Computed values

Ti2ZrMoSe6S2 [C2] by rVV10 → density of states within about 0.4 eV of the Fermi energy 0.456 states/eV per atom, spin polarisation of the electronic states near the Fermi level 23.01 %, largest local spin magnetic moment μ$_{spin}$ 1.155 Bohr magnetons, ΔE$_{mix}$ vs. C2/m Ti$_{2}$ZrMoSe$_{8}$ and C2/m Ti$_{2}$ZrMoS$_{8}$ 1.455 meV per atom
ZnHgSTe [I2$_{1}$2$_{1}$2$_{1}$, #24], neutral point defect $\mathrm{S_{i}}$, relative to the pure elements, supercell of 32 atoms by LDA → formation energy E$_{f}$ 1.00 eV